Simulation summary

Formula	Space group	System	Method	Remark	Result
Pb2SbVO6	Pmm2	-	GGA-PBEsol	-	longest distance from O to its first shell of neighbours 2.110 Å
MgCoO2	R-3m	at 2 GPa	vdW-DF2	-	calculated band gap 0.00 eV
ScCu2AlO4	P-3m1	-	PBE0	-	calculated smallest direct gap 4.541 eV
CoAl3	Pm-3m	+3% uniaxial strain along [111], other dimensions held	CHGNet 0.3.0 (machine-learned potential)	without LO-TO splitting	top optical phonon 362 cm-1